1. binding of the C₂H₄NO₂⁻ anion to [Sn(H₂O)₅]²⁺ yielding [Sn(C₂H₄NO₂)(H₂O)₂]⁺ + 3 H₂O in water, ligand, in any protonation state: glycinate: r2SCAN-D4/SMD//B3LYP-D4 with no outer waters (remark: the same calculation in ωB97M-V/SMD missed its lab check; the method's mean absolute error on like measurements is 8.8 log units) log K for binding at 25 °C 17.4
2. [Fe(H₂O)₆]^3+ + C₃H₃NS <=> [Fe(C₃H₃NS)(H₂O)₅]^3+ + H₂O (aqueous), ligand, in any protonation state: thiazole: PBE0-D3(BJ)/SMD//B3LYP-D4 with 12 explicit outer waters (remark: the same calculation in ωB97M-V/SMD missed its lab check; the method's mean absolute error on like measurements is 2.2 log units) log K for binding at 25 °C 2.1
3. the aqueous equilibrium [Ga(NH3)2(H2O)4]³⁺ + NH3 ⇌ [Ga(NH3)3(H2O)3]³⁺ + H2O: ωB97M-V/C-PCM//B3LYP-D4 with no outer waters (remark: the same calculation in ωB97M-V/SMD missed its lab check) log K for binding at 25 °C 6.4
4. [Ce(H₂O)₈]³⁺(aq) + C₄H₄O₆²⁻(aq) ⇌ [Ce(C₄H₄O₆)(H₂O)₆]⁺(aq) + 2 H₂O, ligand, in any protonation state: L-tartrate: r2SCAN-D4/SMD//B3LYP-D4 with no outer waters (remark: the same calculation in ωB97M-V/SMD missed its lab check; the method's mean absolute error on like measurements is 8.8 log units; Ce's f orbital was held fixed, which can move it by several kJ/mol) log K for binding at 25 °C 11.8
5. [Cr(NH₃)₄(H₂O)₂]^3+ + NH₃ <=> [Cr(NH₃)₅(H₂O)]^3+ + H₂O (aqueous): ωB97M-V/C-PCM//B3LYP-D4 with no outer waters (remark: the same calculation in ωB97M-V/SMD missed its lab check) log K for binding at 25 °C 7.1
6. binding of F⁻ to [ScF₅(H₂O)]²⁻ in water to give [ScF₆]³⁻ and H₂O: ωB97M-V/C-PCM//B3LYP-D4 with no outer waters (remark: the same calculation in ωB97M-V/SMD missed its lab check) log K for binding at 25 °C 6.6
7. complexation equilibrium [MoF(H₂O)₅]²⁺ + F⁻ ⇌ [MoF₂(H₂O)₄]⁺ + H₂O in water: ωB97M-V/SMD//B3LYP-D4 with no outer waters (remark: this method missed its lab check; the method's mean absolute error on like measurements is 8.1 log units) log K for binding at 25 °C 19.2, standard Gibbs free energy change for the reaction at 25 °C -109.4 kJ mol⁻¹
8. [Cr(H₂O)₆]^3+ + C₃H₃N₂^- <=> [Cr(C₃H₄N₂)(OH)(H₂O)₄]^2+ + H₂O (aqueous), ligand, in any protonation state: pyrazole: PBE0-D3(BJ)/SMD//B3LYP-D4 with no outer waters (remark: the same calculation in ωB97M-V/SMD missed its lab check; the method's mean absolute error on like measurements is 8.8 log units) log K for binding at 25 °C 29.3
9. the aqueous equilibrium [Co(NH3)3(H2O)3]³⁺ + NH3 ⇌ [Co(NH3)4(H2O)2]³⁺ + H2O: ωB97M-V/SMD//B3LYP-D4 with 12 explicit outer waters plus a DLPNO-CCSD(T) correction found without them (remark: the same calculation in ωB97M-V/SMD missed its lab check; the method's mean absolute error on like measurements is 2.3 log units; a species may have a lower form) log K for binding at 25 °C 7.2
10. the aqueous equilibrium [Cu(H2O)4]⁺ + CH4N2O ⇌ [Cu(CH4N2O)(H2O)2]⁺ + 2 H2O, ligand, in any protonation state: urea: PBE0-D3(BJ)/SMD//B3LYP-D4 with no outer waters (remark: the same calculation in ωB97M-V/SMD missed its lab check; the method's mean absolute error on like measurements is 8.8 log units) log K for binding at 25 °C 1.9
11. ligand substitution [Hg(NH₃)₃(H₂O)₂]²⁺ + NH₃ ⇄ [Hg(NH₃)₄]²⁺ + 2 H₂O in aqueous medium: LC-ωPBE-D3(BJ)/SMD//B3LYP-D4 with no outer waters (remark: the same calculation in ωB97M-V/SMD missed its lab check; the method's mean absolute error on like measurements is 8.8 log units) log K for binding at 25 °C 5.7
12. displacement of 2 H₂O from aqueous [Co(H₂O)₆]³⁺ by one C₅H₇O₂⁻ anion to form [Co(C₅H₇O₂)(H₂O)₄]²⁺, ligand, in any protonation state: acetylacetonate: r2SCAN-D4/SMD//B3LYP-D4 with 12 explicit outer waters (remark: the same calculation in ωB97M-V/SMD missed its lab check; the method's mean absolute error on like measurements is 1.9 log units; a ligand is largely a radical, so the oxidation state is only formal) log K for binding at 25 °C 7.7
13. binding of the C₆H₄N₃⁻ anion to [Cu(H₂O)₆]²⁺ yielding [Cu(C₆H₄N₃)(H₂O)₄]⁺ + 2 H₂O in water, ligand, in any protonation state: benzotriazole: r2SCAN-D4/SMD//B3LYP-D4 with 12 explicit outer waters (remark: the same calculation in ωB97M-V/SMD missed its lab check; the method's mean absolute error on like measurements is 1.9 log units) log K for binding at 25 °C 7.6
14. reaction [Zn(H₂O)₆]²⁺ + C₃H₂O₄²⁻ ⇌ [Zn(C₃H₂O₄)(H₂O)₄] + 2 H₂O in aqueous solution, ligand, in any protonation state: malonate: PBE0-D3(BJ)/SMD//B3LYP-D4 with no outer waters (remark: the same calculation in ωB97M-V/SMD missed its lab check; the method's mean absolute error on like measurements is 8.8 log units) log K for binding at 25 °C 13.1
15. ligand exchange reaction [Pb(H₂O)₆]²⁺ + NH₂OH → [Pb(NH₂OH)(H₂O)₅]²⁺ + H₂O in water, ligand, in any protonation state: hydroxylamine: ωB97M-V/C-PCM//B3LYP-D4 with no outer waters (remark: the same calculation in ωB97M-V/SMD missed its lab check) log K for binding at 25 °C 3.1
16. the aqueous equilibrium [Co(H2O)6]²⁺ + C6H4NO2⁻ ⇌ [Co(C6H4NO2)(H2O)4]⁺ + 2 H2O, ligand, in any protonation state: picolinate: ωB97M-V/SMD//B3LYP-D4 with no outer waters (remark: this method missed its lab check; the method's mean absolute error on like measurements is 8.1 log units) log K for binding at 25 °C 12.8, standard Gibbs free energy change for the reaction at 25 °C -73.3 kJ mol⁻¹
17. the aqueous equilibrium [Ni(H2O)6]²⁺ + C10H8N2 ⇌ [Ni(C10H8N2)(H2O)4]²⁺ + 2 H2O, ligand, in any protonation state: 2,2′-bipyridine: ωB97M-V/SMD//B3LYP-D4 with no outer waters (remark: this method missed its lab check; the method's mean absolute error on like measurements is 8.1 log units) log K for binding at 25 °C 12.5, standard Gibbs free energy change for the reaction at 25 °C -71.3 kJ mol⁻¹
18. complexation equilibrium [Ni(H₂O)₆]²⁺ + Br⁻ ⇌ [NiBr(H₂O)₅]⁺ + H₂O in water: PBE0-D3(BJ)/SMD//B3LYP-D4 with 12 explicit outer waters (remark: the same calculation in ωB97M-V/SMD missed its lab check; the method's mean absolute error on like measurements is 2.2 log units) log K for binding at 25 °C 0.3
19. the aqueous equilibrium [Ir(H2O)6]³⁺ + NH3 ⇌ [Ir(NH3)(H2O)5]³⁺ + H2O: r2SCAN-D4/SMD//B3LYP-D4 with no outer waters (remark: the same calculation in ωB97M-V/SMD missed its lab check; the method's mean absolute error on like measurements is 8.8 log units) log K for binding at 25 °C 15.8
20. the aqueous equilibrium [Ni(H2O)6]²⁺ + CH2N5⁻ ⇌ [Ni(CH2N5)(H2O)5]⁺ + H2O, ligand, in any protonation state: 5-aminotetrazolate: r2SCAN-D4/SMD//B3LYP-D4 with 12 explicit outer waters (remark: the same calculation in ωB97M-V/SMD missed its lab check; the method's mean absolute error on like measurements is 1.9 log units) log K for binding at 25 °C 5.2
21. HO₂⁻ binding to [Y(HO₂)₂(H₂O)₅]⁺ in water to give [Y(HO₂)₃(H₂O)₃] with release of 2 H₂O, ligand, in any protonation state: peroxide: PBE0-D3(BJ)/SMD//B3LYP-D4 with no outer waters (remark: the same calculation in ωB97M-V/SMD missed its lab check; the method's mean absolute error on like measurements is 8.8 log units) log K for binding at 25 °C 12.8
22. the aqueous equilibrium [In(C2O4)(H2O)4]⁺ + C2O4²⁻ ⇌ [In(C2O4)2(H2O)2]⁻ + 2 H2O, ligand, in any protonation state: oxalate: r2SCAN-D4/SMD//B3LYP-D4 with no outer waters (remark: the same calculation in ωB97M-V/SMD missed its lab check; the method's mean absolute error on like measurements is 8.8 log units) log K for binding at 25 °C 17.4
23. stepwise complex formation equilibrium [IrCl₃(H₂O)₃] + Cl⁻ ⇌ [IrCl₄(H₂O)₂]⁻ + H₂O in aqueous medium: DLPNO-CCSD(T)/CBS//B3LYP-D4 plus ωB97M-V/SMD solvation with no outer waters (remark: the same calculation in ωB97M-V/SMD missed its lab check; the method's mean absolute error on like measurements is 9.5 log units) log K for binding at 25 °C 9.6
24. ligand substitution [Co(H₂O)₆]²⁺ + H₃SiO₄⁻ ⇄ [Co(H₃SiO₄)(H₂O)₅]⁺ + H₂O in aqueous medium, ligand, in any protonation state: silicate: ωB97M-V/C-PCM//B3LYP-D4 with no outer waters (remark: the same calculation in ωB97M-V/SMD missed its lab check) log K for binding at 25 °C 15.5
25. the aqueous equilibrium [Cu(C3H4N2)(H2O)5]²⁺ + C3H4N2 ⇌ [Cu(C3H4N2)2(H2O)4]²⁺ + H2O, ligand, in any protonation state: pyrazole: r2SCAN-D4/SMD//B3LYP-D4 with 12 explicit outer waters (remark: the same calculation in ωB97M-V/SMD missed its lab check; the method's mean absolute error on like measurements is 1.9 log units) log K for binding at 25 °C 4.0
26. ligand exchange reaction [Pt(H₂O)₄]²⁺ + C₃H₄N₂ → [Pt(C₃H₄N₂)(H₂O)₃]²⁺ + H₂O in water, ligand, in any protonation state: imidazole: ωB97M-V/SMD//B3LYP-D4 with 12 explicit outer waters plus a DLPNO-CCSD(T) correction found without them (remark: the same calculation in ωB97M-V/SMD missed its lab check; the method's mean absolute error on like measurements is 2.3 log units) log K for binding at 25 °C 12.5
27. displacement of H₂O from [TiCl₅(H₂O)]⁻ by Cl⁻ to form [TiCl₆]²⁻ in water: r2SCAN-D4/SMD//B3LYP-D4 with no outer waters (remark: the same calculation in ωB97M-V/SMD missed its lab check; the method's mean absolute error on like measurements is 8.8 log units) log K for binding at 25 °C 2.1
28. [Bi(H₂O)₈]^3+ + C₂H₃N₃ <=> [Bi(C₂H₃N₃)(H₂O)₇]^3+ + H₂O (aqueous), ligand, in any protonation state: 1,2,4-triazole: ωB97M-V/SMD//B3LYP-D4 with no outer waters (remark: this method missed its lab check; the method's mean absolute error on like measurements is 8.1 log units) log K for binding at 25 °C -0.4, standard Gibbs free energy change for the reaction at 25 °C 2.3 kJ mol⁻¹
29. the aqueous equilibrium [Cd(H2O)7]²⁺ + C3H4N2 ⇌ [Cd(C3H4N2)(H2O)5]²⁺ + 2 H2O, ligand, in any protonation state: imidazole: ωB97M-V/SMD//B3LYP-D4 with no outer waters (remark: this method missed its lab check; the method's mean absolute error on like measurements is 8.1 log units) log K for binding at 25 °C 4.7, standard Gibbs free energy change for the reaction at 25 °C -27.0 kJ mol⁻¹
30. the aqueous equilibrium [Au(H2O)4]³⁺ + Br⁻ ⇌ [AuBr(H2O)3]²⁺ + H2O: PBE0-D3(BJ)/SMD//B3LYP-D4 with no outer waters (remark: the same calculation in ωB97M-V/SMD missed its lab check; the method's mean absolute error on like measurements is 8.8 log units) log K for binding at 25 °C 28.2
31. aqueous equilibrium [Ti(H2O)7]⁴⁺ + Cl⁻ ⇌ [TiCl(H2O)5]³⁺ + 2 H2O: ωB97M-V/SMD//B3LYP-D4 with 12 explicit outer waters plus a DLPNO-CCSD(T) correction found without them (remark: the same calculation in ωB97M-V/SMD missed its lab check; the method's mean absolute error on like measurements is 2.3 log units) log K for binding at 25 °C 14.6
32. reaction [Co(H₃SiO₄)(H₂O)₅]⁺ + H₃SiO₄⁻ ⇌ [Co(H₃SiO₄)₂(H₂O)₄] + H₂O in water, ligand, in any protonation state: silicate: r2SCAN-D4/SMD//B3LYP-D4 with no outer waters (remark: the same calculation in ωB97M-V/SMD missed its lab check; the method's mean absolute error on like measurements is 8.8 log units) log K for binding at 25 °C 8.9